First-principles data

Q: What does r2SCAN give for Co substituting for Ti at the coincidence interface of C54 TiSi2(001) with Ta-terminated WC-type TaN(0001) (one solute atom per 1.38 nm², matched at 7:19 surface cells, rotated by 4.2°, TaN strained by -1.2% and -1.8%, with a the shortest axis and c the longest) (remark: not checked against measurements; an idealized interface, with no sites tried inside the TaN; may depend strongly on the coverage; the host has moments that may be an artifact; the fracture surfaces are metastable; the conductor would break within itself first)?
A: The free-surface segregation energy from a substitutional site in bulk TiSi2 (negative if bound) (solute on the TaN fracture surface) is -0.74 eV.

Task: estimate the r2SCAN result for Al substituting for Ti at the coincidence interface of C54 TiSi2(001) with Si-terminated 3C-SiC(111) (0.59 nm² per solute atom, 3:7 coincidence of surface unit cells, 10.7° in-plane rotation, strain in SiC of 1.6% and 1%, a-axis shortest and c-axis longest) (remark: not checked against measurements; an idealized interface, with no sites tried inside the SiC; includes a transfer of charge that parted faces wouldn't have).
Answer: free-surface segregation energy from a substitutional site in bulk TiSi2 (negative if bound) (solute on the SiC fracture surface) -2.60 eV